Crystal  System  Functional  Remark  Shortest O–Mo bond [Å]  Longest O–Mo bond [Å]  r(O_surf–Si_ads) [Å]
p(2×1)-O/Mo(110) (0.5 ML, threefold hollow)  surface O atom (bonded to 3 Mo, and to Si of the adsorbate; 0.3 Å above the adsorbate-free surface's top heavy atom) beside reacted SiMe3(OEt) (split into C3H9Si (on O) and C2H5O (on Mo)), surface concentration Γ = 0.89 nm⁻²  r2SCAN+rVV10  other products may be lower  2.14  2.25  1.71